Simulation summary

zinc-blende ZnS in F-43m, interstitial B
functional: HSE06
distance from the B atom to its nearest neighbour, S (charge +3): 1.83 Å
distance from the B atom to its nearest neighbour, S (charge +1): 1.65 Å
distance from the B atom to its nearest neighbour, S (charge 0): 1.71 Å
distance from the B atom to its nearest neighbour, S (charge -1): 1.78 Å